DFT results

TiSe2 in R-3m by r2SCAN+D4 => planar-surface αs 60 %, localised surface plasmon Q factor (−ε1/ε2) for 633 nm light 0.19, reflectance (633 nm) 46 %, difference in %R between polarizations (λ = 633 nm) 30 points
Sr2C3 in I-43d, wavelength: 633, thickness: 10 by PBEsol => planar-surface αs 60 %, daylight transmittance at a film thickness of 10 nm 93 %, energy width of the hyperbolic regime 0.00 eV, difference in %R between polarizations (λ = 633 nm) 0 points
Ti2NbRe in Fm-3m by r2SCAN => planar-surface αs 34 %, daylight transmittance at a film thickness of 10 nm 27 %, localised surface plasmon Q factor (−ε1/ε2) for 633 nm light 0.00, reflectance (633 nm) 47 %, average interband ε2 from 800 to 2500 nm 39.9, ⟨σ_abs⟩/V over the 700–1350 nm band for a small sphere in H₂O 5.6 μm² per μm³